Task: estimate the r²SCAN result for titanium solute at the Σ7 CSL symmetric tilt boundary (321)[-111] in fcc rhodium (A = 0.81 nm² per solute) (remark: not checked against measurements; the host has moments that may be an artifact).
Answer: surface binding energy of the solute relative to a substitutional site in bulk Rh, negative for binding, at the most stable site on either fracture surface -0.32 eV

Task: estimate the transition-state theory on HSE06-D3(BJ)//r2SCAN+rVV10 result for tricarbonyl(trimethylenemethane)ruthenium adsorbed on a full inhibitor layer of trimethoxy(propyl)silane (bound by Si(nPr)(OMe)3 + H* → SiC5H13O2* + CH4O; 2.8 per nm²), less one molecule per cell, on amorphous SiO2 with 4.1 OH/nm² (1.45 nm² surface unit cell) (remark: not checked against measurements; one patch of a glass that a learned potential made; the slab has a lower form; with estimated vibrations).
Answer: Arrhenius activation energy of molecular desorption at 250 °C 0.73 eV, log10 of the rate constant for non-dissociative desorption in s⁻¹ at 150 °C 8.8, log10 of the rate constant for non-dissociative desorption in s⁻¹ at 250 °C 10.5 and log10 of the rate constant for non-dissociative desorption in s⁻¹ at 350 °C 11.6